DFT results

Within PBEsol, HfBaAs₂ (P6₃/mmc) is found to have an elastic stiffness constant C33 of 130.0 GPa, an elastic stiffness constant C44 of 57.99 GPa, an isotropic Poisson ratio (VRH) of 0.266, a longitudinal wave velocity of the polycrystalline aggregate of 3.996 km/s, a S-wave velocity of the polycrystalline material of 2.256 km/s and a Debye temperature from elastic constants of 254.4 K.
Ga₂AlP₂Sb (Cm) (+1% (100) biaxial strain) was studied in AM05, where its theoretical lowest direct bandgap equals 0.916 eV.
Within PBEsol, ordered SnSe₀.₇₅S₀.₂₅ (Cm) is found to have a lowest optical-branch frequency at the BZ center (negative for an imaginary mode) of 17.46 1/cm.
Within M06-SX, AuEuGe (P-6m2) is found to have a net magnetization of 2.32 μB per atom.
Ga₂BiLaO₆ (Imm2) was studied in RS-DDH+SOC, where its theoretical lowest direct bandgap equals 4.314 eV.
Bi₂Mg₂Sr (I4/mmm) was studied in PBEsol+D3(BJ), where its formation energy from the elements equals -0.57 eV/atom.
SrNiCuSi (P-6m2) was studied in PET-OMat-S (machine-learned potential), where its bulk modulus B_0 equals 70 GPa.
chromium diselenide (Pa-3) was studied in r2SCAN+rVV10, where its net magnetization equals 0.71 μB per atom.